formula; symmetry; method; remark; energy of mixing from GeSi2N4 and ZrSi2N4 in the P21/m structure [meV/atom]
ZrGeSi4N8; Pm; GFN1-xTB (tight binding); doubtful: the cell and its end members may not have kept one structure; -139.7